mBEEF predicts that Ta-site Ru (RuTa) in C15 TaCo$_{2}$ in Fd$\bar{3}$m, No. 227 (1 in every 8 substituted) has a density of states within about 0.4 eV of the Fermi energy of 1.059 states/eV per atom, a spin polarization ratio near the Fermi energy of -8.15 %, a net spin magnetization integrated over the cell of 21.74 μ_B and a max. atomic spin moment m$_{s}$ of 1.505 μ_B.

r2SCAN+SOC predicts that the (110) surface of Y4ZnAl3 in P4/mmm (12.4 Å film) has a density of states within about 0.2 eV of the Fermi energy of 0.566 states/eV per atom.